{"compound": "Ge(100)-(2×1):H,OH (one of each per dimer, OH at the same end of every dimer in a row)", "system": "band of the rock of CH3 bonded to C (mixed with the rock of CH3 bonded to N; C-C stretch of CH3 bonded to C; the higher in wavenumber of 2 such; 4 modes per cell) at the reacting site after the step O-H* + Hf(NEtMe)4 → O-Hf(NEtMe)3* + HNEtMe, A_cell = 1.3 nm²", "method": "r²SCAN+rVV10", "remark": "the product may have lower forms", "harmonic wavenumber of the band's lowest mode [cm-1]": 1073, "harmonic wavenumber of the band's highest mode [cm-1]": 1095}
{"compound": "O_i in a-In-Ga-Zn-O (In:Ga:Zn = 5:1:6)", "system": "site that relaxes to a peroxide ion in charge state 0, with one O bonded to two Zn at 1.97 and 1.99 Å and the second O to two In at 2.15 and 2.24 Å, EF = E_CBM, μ referenced to ½O2", "method": "HISS", "remark": "a learned potential made the glass; not checked against measurements, and a related check on crystals missed; one site in one model; includes a lasting rearrangement of the glass", "formation energy (charge -2) [eV]": -1.34}
{"compound": "gaseous Pt(OH)2", "system": "name: dihydroxoplatinum", "method": "G0W0@ωB97X-D3(BJ)//ωB97X-D3(BJ)", "remark": "not checked against measurements; a ground state's spin is unsure", "binding energy of occupied level 7 (counted from the highest, with levels of like energy grouped) [eV]": 11.4, "binding energy of occupied level 8 (counted from the highest, with levels of like energy grouped) [eV]": 11.8, "binding energy of occupied level 9 (counted from the highest, with levels of like energy grouped) [eV]": 12.5, "binding energy of occupied level 10 (counted from the highest, with levels of like energy grouped) [eV]": 12.8, "binding energy of occupied level 11 (counted from the highest, with levels of like energy grouped) [eV]": 13.6, "binding energy of occupied level 12 (counted from the highest, with levels of like energy grouped) [eV]": 14.5}
{"compound": "Co at the Mo/β-Si3N4 coincidence phase boundary, (110) plane of Mo against (0001) plane of β-Si3N4", "system": "solute coverage 1 atom per 1.05 nm², 15:2 coincidence cell, 19.5° rotation, Si3N4 strained 3.6% and 1.5%", "method": "DFT (r2SCAN)", "remark": "not checked against measurements; an idealized interface, with no sites tried inside the Si3N4; the fracture surfaces are metastable; the parted face has a broken bond, near which the guest sits; includes a transfer of charge that parted faces wouldn't have", "free-surface segregation energy from a substitutional site in bulk Mo (negative if bound) (solute on the Si3N4 fracture surface) [eV]": -1.75}
{"compound": "gas-phase ligand exchange Ir(acac)(cod) + Al(CH3)2Cl → Ir(cod)Cl + Al(acac)(CH3)2", "system": "acac: acetylacetonate, cod: 1,5-cyclooctadiene", "method": "ωB97X-D3(BJ)", "Ir-Cl distance (new bond in the first product) [Å]": 2.29, "Ir-Cl Mayer bond order (new bond in the first product)": 0.84, "Hirshfeld charge on the Ir in the first product [e]": 0.24, "Al-O distance (new bond in the second product) [Å]": 1.85, "Al-O Mayer bond order (new bond in the second product)": 1.34, "Hirshfeld charge on the Al in the second product [e]": 0.50}
{"compound": "SiC", "space_group": "P63mc", "system": "cleavage on the (01-12) plane, 4H polytype, a corrugated cut whose sides interlock by 0.10 Å, with C outermost on one side and Si on the other", "method": "DFT (r2SCAN)", "remark": "on a k-mesh that may miss the band edges", "theoretical band gap (at a rigid opening of 1.05 Å) [eV]": 0.18, "theoretical band gap (at a rigid opening of 1.4 Å) [eV]": 0.00, "theoretical band gap (at a rigid opening of 1.9 Å) [eV]": 0.07, "theoretical band gap (at a rigid opening of 2.6 Å) [eV]": 0.00, "theoretical band gap (at a rigid opening of 3.6 Å) [eV]": 0.11}
{"compound": "amorphous ternary oxide containing gallium and zinc in a mole ratio of 2 to 1", "system": "Ga atom (bonded to 4 O at 1.84 to 1.86 Å) (the lower in coupling of 2 such), undefected host, quenched structure no. 3", "method": "DFT (r2SCAN)", "remark": "such values missed their lab check; a learned potential made the glass", "quadrupole coupling C_Q of ⁷¹Ga [MHz]": 5.5, "field-gradient asymmetry η": 0.86}
{"compound": "perovskite SrZrO3 with 1 Sr for Zr and 1 O vacancy in 8 formula units", "system": "lowest arrangement found, stress-free, space group P1, pseudocubic axes a ≤ b ≤ c, single domain at 0 K and fixed strain", "method": "DFT-PBEsol", "remark": "not checked against measurements; the cell is polar, so this may be a frozen ferroelectric's response", "permittivity between fields of ±1 MV/cm (along b)": 36.8, "polarization induced by 1 MV/cm (along b, in the stiffer sense) [μC/cm²]": 3.15, "energy density stored at 1 MV/cm (along b, in the stiffer sense) [J/cm³]": 1.56, "polarization induced by 1 MV/cm (along b, in the softer sense) [μC/cm²]": 3.19, "energy density stored at 1 MV/cm (along b, in the softer sense) [J/cm³]": 1.60}